First-principles data

* Bi1 S1 Sb1 Te2, 2D form: DFT (PBE) (remark: doubtful) EA 5.0 eV
* (112̄0)-oriented hexagonal-diamond Ge surface, slab thickness 6.0 Å, H-passivated: DFT-LDA EA 3.3 eV
* (112̄0)-oriented rhombohedral B1 N2 Sb1 surface (R3m), slab thickness = 4.3 Å: DFT (PBEsol) (remark: doubtful: the cells may differ in a second way, such as a distortion that only some of them made, so their differences needn't come from the stated change) EA 3.6 eV
* (112̄0)-oriented trigonal Al3 In1 N4 surface (P3m1), slab thickness = 8.0 Å: DFT (PBE) EA 3.9 eV
* (110)-oriented chalcopyrite CuGaS₂ surface (I4̄2d), slab thickness = 7.6 Å: DFT (PBE) EA 4.1 eV
* orthorhombic S1 Se1 Sn2 (Pmc2₁), 2D form, 3 monolayers: LDA+SOC (remark: doubtful) EA 4.1 eV
* galena (PbS) (Fm-3m), (001) surface, 17.7 Å film: DFT (PBE) EA 3.4 eV [observed: PbS (Fm-3m): electron affinity 4.6 eV (300 K)]
* (110)-oriented chalcopyrite CuAlSe₂ surface, slab thickness = 5.9 Å: DFT (PBE) EA 4.5 eV
* Bi4Sb2Se9, sheet: PBE+D3(BJ) EA 4.9 eV
* (112̄0)-oriented hexagonal S2 Sc1 Tl1 surface (P6₃/mmc), slab thickness = 5.7 Å: r2SCAN meta-GGA EA 2.9 eV
* (110)-oriented chalcopyrite AgGaS₂ surface (I4̄2d), slab thickness = 10.0 Å: revPBE EA 4.1 eV
* (010)-oriented monoclinic Ge1 N4 Si2 surface (P2₁/m), slab thickness = 4.5 Å: PBE0@PBE EA 4.6 eV